Q: What does r²SCAN + one-dimensional multiphonon theory with HSE06 coupling give for N on the O site adjacent to H in an interstitial position in monoclinic HfO₂ (oxygen site having 4 hafnium neighbours, mean distance 2.20 Å, excess of spin-up over spin-down worth 1 μB at charge -1 and 0 μB at charge -2, charge -1 relaxed to a metastable form) (remark: one charge is never the lowest (negative U); the pair isn't bound at some charges; the host also self-traps holes; from an extrapolated curve; other routes probably dominate; near or past the s-wave limit, so it only shows fast capture; such values missed their lab check badly, and real capture can be far faster)?
A: The hole-capture cross section of the -2 charge state at 300 K, direct multiphonon process is 2.3e-14 cm².

Task: estimate the DD-r²SCAN + one-dimensional multiphonon theory with HSE06 coupling result for an As substitutional adjacent to a Si vacancy in Si (overall spin moment 1 μB when the defect charge is 0, 0 μB when it is -1) (remark: the spin is unsure; a lower electronic state was found; such values missed their lab check badly, and real capture can be far faster).
Answer: electron capture cross section by direct multiphonon emission at 300 K for the defect in charge state 0 1e-13 cm²

Task: estimate the r²SCAN + one-dimensional multiphonon theory with HSE06 coupling result for Be on the Ga site in GaN (overall spin moment 1 μB when the defect charge is 0, 0 μB when it is -1) (remark: one charge would lose its carrier to a band; this level is far from its measurements; such values missed their lab check badly, and real capture can be far faster).
Answer: electron capture cross section by direct multiphonon emission at 300 K for the defect in charge state 0 7.5e-24 cm²

Task: estimate the HSE06 + one-dimensional multiphonon theory result for As on N's site in β-Si3N4 (P63/m) (on the N site with 3 Si neighbours at a mean 1.73 Å, net spin 0 μB at charge +2 and 1 μB at charge +1) (remark: one charge is never the lowest (negative U); depends on where the coupling is taken; such values missed their lab check badly, and real capture can be far faster).
Answer: hole-capture cross section of the +1 charge state at 300 K, direct multiphonon process 7.1e-19 cm², hole-capture cross section of the +1 charge state at 150 K, direct multiphonon process 4.3e-20 cm², hole-capture cross section of the +1 charge state at 450 K, direct multiphonon process 2.9e-18 cm², C_p (300 K, direct multiphonon capture, defect charge q = +1 before capture) 8.2e-12 cm³/s and activation energy of the hole capture cross section near 300 K for charge state +1 0.09 eV

Task: estimate the r²SCAN + one-dimensional multiphonon theory with HSE06 coupling result for Mg on Si's site in 4H-SiC (P63mc) (on the quasi-cubic site of Si, net spin 2 μB at charge 0 and 1 μB at charge -1) (remark: from an extrapolated curve; such values missed their lab check badly, and real capture can be far faster).
Answer: hole-capture cross section of the -1 charge state at 300 K, direct multiphonon process 2.5e-14 cm²

Task: estimate the HISS + one-dimensional multiphonon theory with HSE06 coupling result for C on the O site in β-Ga₂O₃ (C2/m, No. 12) (3-fold Ga-coordinated O site, mean distance 1.87 Å, total magnetic moment 1 μB for q = +1 and 0 μB for q = 0) (remark: one charge is never the lowest (negative U); other routes probably dominate; such values missed their lab check badly, and real capture can be far faster).
Answer: electron capture cross section by direct multiphonon emission at 300 K for the defect in charge state +1 4.8e-18 cm²

Task: estimate the HISS + one-dimensional multiphonon theory with HSE06 coupling result for a vacancy on the O sublattice adjacent to a vacancy on the Zn sublattice in InGaZnO₄ (P2/m, No. 10) (cation-ordered cell, O site with 2 Ga + 2 Zn neighbours and average bond length 1.99 Å, M = 1 μB at charge +1, M = 0 μB at charge 0) (remark: one charge is never the lowest (negative U); other routes probably dominate; depends on where the coupling is taken; such values missed their lab check badly, and real capture can be far faster).
Answer: electron capture cross section by direct multiphonon emission at 300 K for the defect in charge state +1 6.7e-20 cm²

Task: estimate the HSE06 + one-dimensional multiphonon theory result for F in an interstitial position adjacent to H in an interstitial position in α-quartz SiO₂ (P3₂21, No. 154) (M_tot = 1 μ_B at q = +1, M_tot = 0 μ_B at q = 0, metastable state at q = +1) (remark: one charge would lose its carrier to a band; from an extrapolated curve; near or past the s-wave limit, so it only shows fast capture; such values missed their lab check badly, and real capture can be far faster).
Answer: hole-capture cross section of the 0 charge state at 300 K, direct multiphonon process 1.8e-19 cm², hole-capture cross section of the 0 charge state at 150 K, direct multiphonon process 1.5e-22 cm², hole-capture cross section of the 0 charge state at 450 K, direct multiphonon process 3e-18 cm², C_p (300 K, direct multiphonon capture, defect charge q = 0 before capture) 1e-12 cm³/s and activation energy of the hole capture cross section near 300 K for charge state 0 0.21 eV